Computed values

Q: What does r²SCAN give for substitutional carbon (C_O) near the interface in an amorphous HfO2-on-InGaZnO4 stack, both layers amorphous (d_int = 3.7 Å (in a-InGaZnO4, from interface #2)) (remark: one site in one model; one charge is only metastable; includes a wider rearrangement of the stack; an unsure charge correction; the same calculation in HSE06 missed its lab check)?
A: The transition level above valence band of amorphous InGaZnO4 (+6/+5) is 3.09 eV.